amorphous SiO2 with 4.1 OH/nm², reaction C5H15N2Si* + H* → CH4 + C4H12N2Si* at a full inhibitor layer of tris(dimethylamino)(methyl)silane (bound by SiMe(NMe2)3 + H* → SiC5H15N2* + C2H7N; 1.4 per nm²), 1.45 nm² cell; r2SCAN+rVV10 (remark: this method missed its lab check on layers' densities and losses; one patch of a glass that a learned potential made; the saddle may be that of another motion; the slab has a lower form); activation energy 2.74 eV